* substitutional defect Pd_S in an unsupported 2H-WS2 sheet one monolayer thick: dielectric-dependent range-separated hybrid r²SCAN favoured charge state q for EF in the middle of the gap 0.00 e, most positive stable charge state 0.00 e, lower end of the range of stable charges -1 e
* O_S defect in freestanding single-layer 2H-MoS2 at +4% biaxial strain: dielectric-dependent range-separated hybrid r²SCAN favoured charge state q for EF in the middle of the gap 0.00 e, one and only stable charge state 0.00 e